Simulation summary

According to r2SCAN, the 193Ir Mössbauer effect in Y$_2$IrGa$_3$ (No. 8) has a δ$_{IS}$ (Ir, rel. to Ir metal) of 0.58 mm/s.

According to r2SCAN, the 193Ir Mössbauer effect in YbNiIr (No. 74) has a δ$_{IS}$ (Ir, rel. to Ir metal) of 1.57 mm/s.

At the r2SCAN level, the 193Ir Mössbauer spectrum of LaIrPtP2 (P4/nmm) shows a δ$_{IS}$ (Ir, rel. to Ir metal) of 0.49 mm/s.

At the r2SCAN level, the 193Ir Mössbauer effect in Ca$_8$IrAu$_2$ (No. 8) shows a δ$_{IS}$ (Ir, rel. to Ir metal) of 2.30 mm/s.

According to r2SCAN, the 193Ir Mössbauer effect in MgHfIrPt (No. 119) has a δ$_{IS}$ (Ir, rel. to Ir metal) of 0.69 mm/s.

According to r2SCAN, the 193Ir Mössbauer effect in AcIrZn (No. 194) has a δ$_{IS}$ (Ir, rel. to Ir metal) of 1.53 mm/s.

At the r2SCAN level, the 193Ir Mössbauer effect in CuIrS$_2$ (No. 166) shows a δ$_{IS}$ (Ir, rel. to Ir metal) of -0.52 mm/s.

At the r2SCAN level, the 193Ir Mössbauer spectrum of NiGeIrO6 (P-31c) shows a δ$_{IS}$ (Ir, rel. to Ir metal) of 0.67 mm/s.